First-principles data

| Crystal | System | Method | Minimum bond length at Ti in the minimum-energy configuration at the domain wall [angstrom] | net atomic charge of Ti from Bader analysis, most stable site at the DW [e] | Distance from Ti to its nearest bonded neighbor in the preferred domain [angstrom] | Q_B(Ti), lower-energy domain [e] |
|---|---|---|---|---|---|---|
| Ti in place of Al at the 180° domain wall on (10-10) in wurtzite AlN | the zigzag inversion boundary IDB*, charge +1, one defect per 93 Å² of wall | r²SCAN+rVV10 | 1.90 | 2.06 | 1.91 | 2.05 |